1. TiTaFe₂ in #225: DFT-PBEsol calculated band-gap energy 0.0 eV
2. perovskite KMgF3 in Pm-3m: HSE06@PBE calculated band-gap energy 9.5 eV